Calculated properties

formula & space group & system & functional & r2SCAN E_ads(CH4, molecular) [eV] \\
\hline
HfNi6InGa6 & R-3m & (11-20) surface & DFT (r2SCAN) & -0.31 \\
Er3Ni13B2(0001) surface & No. 191 & - & DFT (r2SCAN) & -0.11 \\